First-principles data

Si(001)-(2×1) with H on the surrounding sites and one subsurface Ge atom right under the reaction site, reaction Cl* + H* → HCl(g) (recombinative desorption) at the two atoms of one dimer (Si-Cl and Si-H), 2.36 nm² supercell by rev-vdW-DF2//r²SCAN+rVV10 (remark: r2SCAN+rVV10 missed its lab check on barriers; no saddle was found) → E_a 2.80 eV